{"compound": "substitutional N at the O site in low-density amorphous InGaZnO4 (ρ = 5.53 g/cm³)", "system": "3-fold O site, pre-defect distances 1.81/1.90 Å to Ga and 2.14 Å to In", "method": "hybrid DFT (HSE06)", "remark": "a learned potential made the glass; not checked against measurements, and a related check on crystals missed; one site in one model", "incorporation energy of ½N2 into the O vacancy (initial charge 0, final charge -1, Fermi energy at the CBM, negative if exothermic) [eV]": 0.73, "incorporation energy of ½N2 into the O vacancy (initial charge +2, final charge -1, Fermi energy at the CBM, negative if exothermic) [eV]": 1.02}
{"compound": "N2H4 on H-terminated Si0.5Ge0.5(100)-(2×1), with one H per dimer atom", "system": "0.82 intact molecules per nm²", "method": "r2SCAN+rVV10", "remark": "one random arrangement of the alloy", "shortest non-bonded adsorbate N to surface Si distance [angstrom]": 3.33, "largest Δr(N–H) upon adsorption [angstrom]": 0.006, "largest change in N-N bond length on adsorption [angstrom]": -0.002}
{"compound": "the reaction Rh(CH2CHCH2)(CH2CHCH)* → Rh(CH2CHCH2)* + CH2CHCH* on Rh(211)", "method": "harmonic transition-state theory on RPBE//rev-vdW-DF2", "remark": "the saddle has no imaginary mode on a rigid slab", "log10(k1/s⁻¹), forward step, T = 200 °C": 11.0, "log10(k1/s⁻¹), forward step, T = 300 °C": 11.3, "log10(k1/s⁻¹), forward step, T = 400 °C": 11.5, "log10 of the site-normalized backward rate constant in s⁻¹ at unit coverages, 300 °C": 11.0}
{"compound": "Ge(110) surface with all other sites capped by H", "system": "band of the symmetric Ge-H stretch of GeH3 bonded to Ge (one mode per cell) at the reacting site after the step GeH4(g) → GeH3* + H* (at two bonded surface atoms (bare Ge and bare Ge)), simulation cell of 1.4 nm²", "method": "rev-vdW-DF2", "remark": "not checked against measurements; the product may have lower forms", "absolute IR intensity A per cell (E-field perpendicular to the surface) [km/mol]": 46}
{"compound": "Ir", "space_group": "Fm-3m, No. 225", "system": "vacancy-trapped chlorine, Cl coordinated by 9 Ir", "method": "DFT (r2SCAN)", "minimum Cl-Ir distance [angstrom]": 2.34, "Cl offset from the closest perfect-lattice Ir position (a vacancy) [angstrom]": 0.59}
{"compound": "adsorbed CF2 on bare Ru(0001)", "system": "0.99 intact molecules per nm²", "method": "rev-vdW-DF2", "remark": "the same calculation in r2SCAN+rVV10 missed its lab check", "adsorption energy, defined as E(adsorbate/surface) − E(surface) − E(free adsorbate) [eV]": -2.66}
{"compound": "GaN", "system": "complex of Fe substituting for Ga and the H interstitial (Fe_Ga–H_i), charge +1, spin 5/2, about C3v symmetry, nucleus: Ga with 4 N at 1.94 to 1.95 Å, 3.32 Å from the atom with the most spin, mean of 6 alike", "method": "hybrid DFT (HSE06)", "⁶⁹Ga quadrupole coupling constant [MHz]": 4.39, "asymmetry parameter of the electric-field-gradient (EFG) tensor": 0.78, "net spin within the atom's Voronoi cell [electrons]": 0.011, "atomic s spin population ρs (PAW sphere) [electrons]": 0.002, "spin-up minus spin-down p occupation in the atom's PAW sphere [electrons]": 0.006, "d-projected spin magnetization within the atom's PAW sphere [electrons]": 0.004}
{"compound": "normal Hf-O bond near the interface of a-HfO2 on a-In3GaZn2O8", "system": "1.7 Å into the amorphous HfO2 from interface 1, total charge 0, reaction: among the atoms of Hf-O + H2, a step that breaks Zn-O and H-H and forms In-H, Zn-O and O-H", "method": "r2SCAN+rVV10", "remark": "one path at one site in one model; not checked against measurements", "reaction energy, ΔE [eV]": -0.09}
{"compound": "cleavage of adsorbed cyclo[CH(SiI2)CHCHCHCH] into adsorbed cyclopentadienyl and adsorbed SiI2 on the Si-terminated Mo3Si(110) surface", "method": "RPBE//rev-vdW-DF2", "remark": "not checked against measurements", "ΔrE for separately adsorbed species [eV]": 0.04}
{"compound": "gaseous Ta(O)Me", "system": "name: methyloxotantalum", "method": "PBE0-D3(BJ)//ωB97X-D3(BJ)", "remark": "not checked against measurements", "vertical ionization energy [eV]": 7.39, "adiabatic IE [eV]": 7.27, "vertical EA [eV]": 1.09, "adiabatic electron affinity [eV]": 1.17}
{"compound": "gas-phase dissociative ionization e⁻ + LaH(vinyl)2 → LaH(vinyl)⁺ + C2H3 + 2 e⁻", "method": "ωB97M-V//ωB97X-D3(BJ)", "remark": "not checked against measurements", "thermodynamic energy threshold E_thr at 0 K [eV]": 8.59}
{"compound": "the gas-phase reaction GaMe2Cl + HF → GaMeFCl + CH4", "method": "PBE0-D3(BJ)", "reaction enthalpy at 298 K [kJ/mol]": -89.8, "reaction entropy at 298 K and 1 bar [J/(mol K)]": 2}
{"compound": "amorphous HfO2 surface with an OH density of 6.7 nm⁻²", "system": "reaction O-H* + Hf(NMe2)4 → O-Hf(NMe2)3* + HNMe2 (Hf(NMe2)4 = tetrakis(dimethylamido)hafnium) at a full inhibitor layer of chlorotrimethylsilane (bound by SiMe3Cl + H* → SiC3H9* + HCl; 2.5 per nm²), supercell area of 1.19 nm²", "method": "optB88-vdW//r2SCAN+rVV10", "remark": "not checked against measurements; a surface atom is drawn up, over an unknown barrier; from a constrained structure, not a true saddle; one patch of a glass that a learned potential made; the true top may be higher", "transition-state level, with the zero of energy at the separated reactants [eV]": 0.27, "energy barrier with respect to the adsorbed state [eV]": 1.46, "shift of the transition-state energy by the inhibitor, inhibited less uninhibited surface, each at its best site [eV]": 2.29}
{"compound": "(0001) surface of wurtzite CoO bearing 5.7 bridging OH groups per square nanometre, representing cobalt native oxide", "system": "HfCl4 adsorbed on a full inhibitor layer of butanethiol (bound by BuSH + OH* → C4H9S* + H2O; 5.7 per nm²), supercell area of 1.40 nm²", "method": "r2SCAN+rVV10", "remark": "not checked against measurements", "adsorption energy of the intact molecule, negative when bound [eV]": -0.33}
{"compound": "gaseous Mn(OH)⁻", "system": "sextet, anion of: hydroxomanganese", "method": "ωB97X-D3(BJ)", "Hirshfeld atomic charge of Mn [e]": -0.56, "Hirshfeld charge of the hydroxo ligand [e]": -0.44, "Hirshfeld Nα − Nβ for the Mn atom": 4.90, "Hirshfeld spin population of the OH ligand": 0.10}
{"compound": "gas-phase EI fragmentation pathway YBr3 + e⁻ → YBr2 + Br⁺ + 2e⁻", "method": "CCSD(T)//ωB97X-D3(BJ)", "remark": "not checked against measurements", "thermodynamic energy threshold E_thr at 0 K [eV]": 16.32}
{"compound": "In-Ga-Zn oxide (amorphous, 1:2:1 metal atomic ratio)", "system": "O atom (bonded to 2 Ga and 1 Zn; 3.14 Å from the defect) at an O vacancy (charge 0; the missing O was bonded to 3 Ga; nearest metals Ga at 1.5 Å, Ga at 1.7 Å, Ga at 2.6 Å, Ga at 3.4 Å and Zn at 3.4 Å)", "method": "DFT (r2SCAN)", "remark": "not checked against measurements; a learned potential made the glass; with the core hole its sign may differ", "O 1s BE shift (initial state only) vs. mean O BE of the defect-free film [eV]": -0.17, "initial-state contribution to the O 1s binding energy shift, referenced to the same atom with no defect present [eV]": -0.26}
{"compound": "single gas-phase pair of neutral Ne and Sn atoms", "system": "b = 0 trajectory on the lowest electronic state found, as a function of relative translational energy", "method": "scalar-relativistic LDA", "remark": "not checked against measurements", "minimum internuclear distance at a collision energy of 1 eV [angstrom]": 1.962, "minimum internuclear distance at a collision energy of 3 eV [angstrom]": 1.727, "minimum internuclear distance at a collision energy of 10 eV [angstrom]": 1.460, "minimum internuclear distance at a collision energy of 30 eV [angstrom]": 1.223, "minimum internuclear distance at a collision energy of 100 eV [angstrom]": 0.969, "minimum internuclear distance at a collision energy of 300 eV [angstrom]": 0.722}
{"compound": "Mo(NH2)I(ad) → Mo(HI)(NH)(ad) step on the Mo/N termination of β-Mo2N(001)", "method": "optB88-vdW//rev-vdW-DF2", "remark": "this method puts whole depositions too far uphill; the program warned about an electronic state", "ΔrE for separately adsorbed species [eV]": 2.46}
{"compound": "wurtzite Ga0.75Sc0.25N doped with 12.5% B on the cation sites", "system": "fully relaxed, one Ga30Sc12B6N48 SQS, lowest unconstrained polarization switching pathway found for 48 f.u.", "method": "HSE06 on r2SCAN+rVV10 geometries", "theoretical electronic band gap (at the transition state) [eV]": 2.95}
{"compound": "NH2/NH-terminated β-Si3N4(0001) with 6.0 NH2 nm⁻² and 6.0 NH nm⁻²", "system": "surface N atom (bonded to 2 H and Si, and to Hf of the adsorbate; 0.1 Å above the adsorbate-free surface's top heavy atom; one of 3 alike) beside the adsorbed product of the step N-HfCl2(NH2)* + NH3 → N-HfCl(NH2)2* + HCl (earlier: HfCl4 binds at N-H and loses Cl as HCl, then NH3 replaces the grafted group's Cl with NH2, releasing HCl), adsorbed at a surface density of 0.67 × 10¹⁴ per cm²", "method": "r2SCAN ΔSCF on r2SCAN+rVV10 geometries", "remark": "its lab check passed, but had no case like this; the product may have lower forms", "N 1s XPS binding energy referred to the vacuum level of the surface before adsorption and calibrated to a single measured peak [eV]": 402.10, "N 1s binding energy shift relative to the substrate peak [eV]": 1.68, "N 1s XPS shift due to initial-state effects, measured from the substrate's own peak [eV]": 0.97, "core-hole screening contribution to the N 1s BE shift relative to the substrate signal [eV]": 0.71}
{"compound": "gas-phase reaction [Zn(OiPr)2]2 → 2 Zn(OiPr)2", "method": "PBE0-D3(BJ)", "remark": "not checked against measurements", "ΔH_diss at 298 K [kJ/mol]": 170.8, "reaction entropy at 298 K and 1 bar [J/(mol K)]": 201}
{"compound": "SiH2CH3 dissociation into CH3 and SiH2 on the Ni-terminated (100) surface of δ-Ni2Si (lattice axes b < a < c)", "method": "RPBE//rev-vdW-DF2", "activation barrier relative to the adsorbed reactant [eV]": 1.11}
{"compound": "HfSiO4", "space_group": "I4_1/amd, No. 141", "system": "As substituting for Hf (As_Hf)", "method": "DFT (r2SCAN)", "Q_Bader(As), q = +1 [e]": 2.64, "Q_Bader(As), q = -1 [e]": 1.88, "Q_Bader(As), q = -2 [e]": 1.34, "Q_Bader(As), q = -3 [e]": 0.89}
{"compound": "gas-phase ion-pair formation e⁻ + AlMe2(Me-amd) → AlMe2⁺ + Me-amd⁻ + e⁻", "system": "Me-amd: N,N'-dimethylacetamidinato", "method": "B2GP-PLYP-D3(BJ)//ωB97X-D3(BJ)", "remark": "not checked against measurements", "thermodynamic energy threshold E_thr at 0 K [eV]": 9.57}
{"compound": "CsCl-type LuHg", "space_group": "Pm-3m, No. 221", "system": "crystal structure from r2SCAN", "method": "DFT (r2SCAN)", "ballistic conductance per unit area across the (001) plane [×10¹⁵ S/m²]": 0.541, "ballistic conductance per unit area across the (110) plane [×10¹⁵ S/m²]": 0.639, "ballistic conductance per unit area across the (111) plane [×10¹⁵ S/m²]": 0.681}
{"compound": "splitting of chemisorbed SiH2N(CH3)2 into adsorbed SiHN(CH3)2 and a hydrogen adatom on Si-terminated NiSi2(111)", "method": "RPBE//rev-vdW-DF2", "remark": "not checked against measurements", "ΔrE for separately adsorbed species [eV]": -0.13}
{"compound": "first intermediate in the aqueous cleavage of the Si-O bond of SiF3-OSi(OH)3 (a cluster model of SiO2) by water (helped by HF)", "system": "3 further explicit waters, etchant at 1 mol/L, associative path; at this point: adduct", "method": "B3LYP-D4/C-PCM", "Si–O distance to the leaving group [angstrom]": 1.627}
{"compound": "CoSi2", "space_group": "Fm-3m", "system": "free-standing 1.24 nm thick (100) film, 9 atomic layers, both faces Si-terminated, 300 K, current along [011]", "method": "PBEsol on rescaled r2SCAN geometries", "remark": "not checked against measurements", "conductance per unit width in the ballistic limit [G₀/nm]": 13.8, "ballistic conductance per unit cross-sectional area [×10¹⁵ S/m²]": 0.863, "ratio of ballistic conductance per cross-sectional area to that of the bulk": 1.07, "σ/σ_bulk (same constant τ)": 0.940}
{"compound": "OH-terminated amorphous SiO2 (4.1 OH nm⁻²)", "system": "F atom (in FXe; bonded to Xe) of reacted XeF2 (split into FXe (on O) and F (on Si)), adsorbed at a surface density of 0.69 × 10¹⁴ per cm²", "method": "PBEsol ΔSCF on r2SCAN+rVV10 geometries", "remark": "its lab check passed, but had no case like this; one small patch, and a learned potential made the glass; the surface is metastable, as it has a lower form; other products may be lower; less sure, as electrons probably drifted into a level that the hole pulls down", "F 1s XPS binding energy referred to the vacuum level of the surface before adsorption and calibrated to a single measured peak [eV]": 690.10}
{"compound": "monoclinic Ga2O3", "system": "complex of Si substituting for Ga and a native O interstitial (Si_Ga–O_i), lowest-energy structure taken separately for each charge", "method": "DFT (r2SCAN)", "remark": "not checked against measurements", "V_rel (q = +1, EF = VBM) [Å3]": 6.8, "V_rel (q = +1, EF = CBM) [Å3]": 14.0, "rate of change of the formation energy with equibiaxial tensile strain in (001), charge +1, Fermi level at the top of the valence band [meV/%]": 24, "strain sensitivity of the charged-state formation energy at the VBM, q = +1, uniaxial tensile stress along [100], signed per unit tensile strain [meV/%]": 4}
{"compound": "stepped H-covered Si(001)-(2×1) with SB steps of the rebonded type", "system": "reaction Si3H8(g) + H* → SiH3* + Si2H6(g) (exchange with a surface group; the molecule's Si atom gives one of its own H atoms to the leaving group, and takes the surface's) at a surface Si atom that is rebonded to a step, surface supercell of 4.73 nm²", "method": "transition-state theory on HSE06-D3(BJ)//r2SCAN+rVV10", "remark": "not checked against measurements; a lower path may exist", "log₁₀ of the rate of crossing the barrier from the gas, per free site, in s⁻¹, at p = 1 Torr and T = 400 °C": -8.7, "log₁₀ of the rate of crossing the barrier from the gas, per free site, in s⁻¹, at p = 1 Torr and T = 600 °C": -6.4, "log₁₀ of the rate of crossing the barrier from the gas, per free site, in s⁻¹, at p = 1 Torr and T = 800 °C": -4.9, "log₁₀ of the rate of crossing the barrier from the gas, per free site, in s⁻¹, at p = 1 Torr and T = 1000 °C": -3.8, "base-10 logarithm of the rate constant (s⁻¹) at 400 °C, with the adsorbed state as the initial state": -1.4, "base-10 logarithm of the rate constant (s⁻¹) at 600 °C, with the adsorbed state as the initial state": 1.8}